Simulation summary

Task: estimate the MS0 result for Al-site In (next to 1 Au and 3 Ge) in CaAuAl4Ge2 (space group R-3m, rhombohedral) (substituted fraction x = 1/16) (remark: doubtful: it includes the strain energy of another functional's geometry).
Answer: substitutional energy 0.41 eV

Q: What does GGA-PBEsol give for the (010) surface of Mg2CdZnO4 (space group Cm) (5.0 Å film)?
A: The theoretical band gap E_g is 1.81 eV.

Q: What does r²SCAN give for a double perovskite Ba2CaTeO6(110) slab (d_slab = 8.9 Å)?
A: The conduction band minimum below the vacuum level is 2.74 eV.

Task: estimate the HSE result for B-site Al in W2FeB2 (space group P4/mbm, tetragonal) (substituted fraction x = 1/12).
Answer: density of electronic states g(E) within roughly 0.4 eV on either side of the Fermi level 0.326 states/eV per atom, electron spin polarization in an energy window around E_F 12.96 %, cell spin magnetic moment 16.33 μB and maximum site-projected spin moment 2.702 μB

Q: What does PET-OMat-S (machine-learned potential) give for Ba4CuZn (space group P4/mmm, tetragonal)?
A: The C44 is 7.00 GPa, the Poisson's ratio ν_H in the Hill approximation is 0.245, the polycrystalline longitudinal elastic wave velocity v_l is 2.417 km/s, the transverse acoustic velocity v_T in polycrystalline form is 1.404 km/s and the Debye temperature derived from elastic moduli is 133.5 K.

Task: estimate the r²SCAN result for HgZn2S3 (space group P3m1, trigonal).
Answer: E_f -0.71 eV atom⁻¹

Task: estimate the HSE result for Sn3Ge2SiN8 (space group Cm, monoclinic).
Answer: theoretical largest energy gap near the Fermi level 1.938 eV and theoretical gap between the highest occupied and lowest unoccupied levels 1.938 eV

Task: estimate the r²SCAN result for La2ScPd4Sb3 (space group C222, orthorhombic).
Answer: density of electronic states g(E) within roughly 0.4 eV on either side of the Fermi level 0.489 states/eV per atom

Q: What does mTASK give for a sheet of HfSn2Se6 (space group P-31m) (3 layers)?
A: The IP is 6.50 eV.

Q: What does TASK give for Ge-site Ta (6-fold site) in titanite-type CaGe2O5 (space group C2/c, monoclinic) (substituted fraction x = 1/8)?
A: The theoretical largest energy gap near the Fermi level is 4.289 eV and the theoretical gap between the highest occupied and lowest unoccupied levels is 0.000 eV.

Task: estimate the RPA@r²SCAN result for Sr3PbO4 (space group Pm-3m, cubic).
Answer: E_f -2.56 eV atom⁻¹

Q: What does r²SCAN give for Ir2CoGe4 (space group C2/m)?
A: The E_f is -0.20 eV atom⁻¹.